| Compound | Space group | System | Theory | Result |
|---|---|---|---|---|
| Cr<sub>3</sub>S<sub>4</sub> | R-3 | at 8 GPa | r2SCAN | change in volume -7.888 % |
| Ag<sub>4</sub>InSc<sub>5</sub> | P4/mmm | - | PBEsol | energy of formation -0.4 eV/atom |